Calculated properties

- Cd3HgZn4Se8 (R3m, no. 160), neutral Cd self-interstitial (Cd_i), 32-atom cell, from the pure elements: MACE-MPA-0 (machine-learned potential) defect formation energy 1.4 eV
- calcium diantimonide (CaSb2) (P21/m, no. 11), neutral Sb vacancy defect (VSb) (8-fold site), 24-atom cell, Sb-rich: DFT-PBEsol (remark: doubtful) defect formation energy 1.0 eV
- rock-salt titanium nitride, neutral Ti vacancy defect (VTi), 32-atom cell, N-rich: PW91 (remark: doubtful: it includes the strain energy of another functional's geometry) defect formation energy -0.3 eV
- ordered Ga1.5Al0.5O3 (R3, no. 146), neutral Ga vacancy defect (VGa) (site 3 of 3), 40-atom cell, from the pure elements: DFT-r2SCAN defect formation energy 9.7 eV
- Ni2Al5 (P63/mmc), neutral Al-on-Ni antisite (12-fold site), 28-atom cell, Ni-rich: DFT-PBEsol defect formation energy 2.7 eV
- Ga5AlSb6 (P3m1, no. 156), neutral Al self-interstitial (Al_i), 36-atom cell, from the pure elements: r2SCAN+D4 (remark: doubtful: it includes the strain energy of another functional's geometry) defect formation energy 2.5 eV
- Mo4S3Se4Te (Pm, no. 6), neutral S vacancy defect (VS) (site 3 of 3), 24-atom cell, from the pure elements: DFT (LDA) (remark: doubtful: it includes the strain energy of another functional's geometry) defect formation energy 3.8 eV
- ordered Ta0.5Nb0.5Co3 (P-6m2, no. 187), neutral Co vacancy defect (VCo) (site 1 of 2), 24-atom cell, from the pure elements: DFT-PBE (remark: doubtful: it includes the strain energy of another functional's geometry) defect formation energy 1.7 eV
- bcc tungsten, neutral W self-interstitial (W_i), 32-atom cell, from the pure elements: GFN1-xTB (tight binding) defect formation energy 12.9 eV
- Ti2HfCN2 (I4/mmm, no. 139), neutral antisite Hf on the Ti sublattice (HfTi), 30-atom cell, from the pure elements: PET-MAD-S 1.6 (machine-learned potential) defect formation energy -0.1 eV
- HfPtSi (F-43m, no. 216), neutral Pt vacancy defect (VPt), 24-atom cell, from the pure elements: DFT-PBEsol (remark: doubtful: it includes the strain energy of another functional's geometry) defect formation energy 3.4 eV
- ordered Ga0.5Al0.5As (P2/m, no. 10), neutral Ga vacancy defect (VGa), 32-atom cell, from the pure elements: DFT-PBEsol defect formation energy 2.3 eV
- parascandolaite (potassium magnesium fluoride), neutral Mg vacancy defect (VMg), 40-atom cell, from the pure elements: LAK (remark: doubtful: it includes the strain energy of another functional's geometry) defect formation energy 14.3 eV
- ordered Si0.5Ge0.5 (R3m, no. 160), neutral Ge vacancy defect (VGe) (next to 1 Ge and 3 Si), 32-atom cell, Ge-rich: DFT-PBEsol (remark: doubtful: it includes the strain energy of another functional's geometry) defect formation energy 3.2 eV
- L12 Pd3Au (Pm-3m), neutral Au vacancy, 32-atom cell, Au-rich: DFT-r2SCAN defect formation energy 1.6 eV
- YScTa2O8 (P2), neutral O vacancy (next to 1 Sc, 1 Ta and 1 Y), 24-atom cell, from the pure elements: DFT-PBEsol defect formation energy 6.9 eV
- SrAlSi (P-6m2, no. 187), neutral antisite Al on the Si sublattice (AlSi), 24-atom cell, from the pure elements: DFT-r2SCAN defect formation energy 0.6 eV
- ReRuB4 (P-6m2, no. 187), neutral Re vacancy defect (VRe), 24-atom cell, from the pure elements: DFT-PBEsol defect formation energy 6.1 eV
- ThPt2 (Fd-3m), neutral Pt vacancy, 24-atom cell, Pt-rich: DFT-r2SCAN defect formation energy 2.7 eV
- WMoS3Se (P3m1, no. 156), neutral antisite S on the Mo sublattice (SMo) (next to 6 S), 36-atom cell, from the pure elements: PET-OMat-S+D3(BJ) (machine-learned potential) defect formation energy 5.4 eV
- HfTiO4 (C2/m), neutral O vacancy (site 2 of 4), 36-atom cell, from the pure elements: DFT-PBEsol defect formation energy 5.9 eV
- InGa3Sb3As (Amm2), neutral Ga vacancy (next to 2 As and 2 Sb), 32-atom cell, from the pure elements: DFT-PBE defect formation energy 1.9 eV
- Ga3AlP2As2 (R3m, no. 160), neutral antisite As on the P sublattice (AsP) (site 2 of 2), 32-atom cell, from the pure elements: revPBE (remark: doubtful) defect formation energy 0.1 eV
- TaSiC2 (R3m, no. 160), neutral Ta vacancy defect (VTa), 28-atom cell, from the pure elements: DFT-PBEsol defect formation energy 3.8 eV
- Ga3P2As (Imm2, no. 44), neutral Ga vacancy defect (VGa) (next to 1 As and 3 P), 30-atom cell, from the pure elements: PBEsol+D3(BJ) (remark: doubtful: it includes the strain energy of another functional's geometry) defect formation energy 4.1 eV
- In2GaAs3 (P3m1, no. 156), neutral As vacancy defect (VAs) (next to 3 Ga and 1 In), 24-atom cell, from the pure elements: DFT-r2SCAN defect formation energy 2.9 eV
- O3-NaRhO2, neutral H interstitial (H_i), 28-atom cell, from the pure elements: DFT-PBEsol defect formation energy 1.5 eV
- LaRh3B2 (P6/mmm), neutral La vacancy, 36-atom cell, from the pure elements: AM05 (remark: doubtful: it includes the strain energy of another functional's geometry) defect formation energy 3.3 eV
- ZrTa2HfN2 (P4mm, no. 99), neutral Hf self-interstitial (Hf_i), 24-atom cell, from the pure elements: DFT-PBEsol (remark: doubtful) defect formation energy 5.7 eV
- SnGe4STe4 (Cm, no. 8), neutral Ge vacancy defect (VGe) (next to 3 Te), 30-atom cell, from the pure elements: DFT-PBE defect formation energy 0.4 eV
- YNiAl (P-62m, no. 189), neutral antisite Al on the Ni sublattice (AlNi) (9-fold site), 27-atom cell, from the pure elements: DFT-PBEsol defect formation energy 0.4 eV
- Ir2Pb2O7 (Fd-3m, no. 227), neutral Ir vacancy defect (VIr), 44-atom cell, from the pure elements: DFT-PBEsol defect formation energy 4.9 eV